Calculated properties

compound, symmetry, case, observed, functional, calculated smallest direct gap [eV]
Li2BaSrBi2(11-20) surface, #164, d_slab = 9.9 Å, -, r2SCAN, 0.972
orthorhombic lead dichloride(100) surface, -, d_slab = 7.7 Å, "bulk PbCl2 (orthorhombic, Pnma): band gap = 4.88 eV (298 K)", HSE06, 4.545